DFT results

La₄Sr₃O₉ (#155)
functional: r2SCAN meta-GGA
remark: without LO-TO splitting
maximum zone-center phonon frequency (no LO-TO splitting): 595 cm⁻¹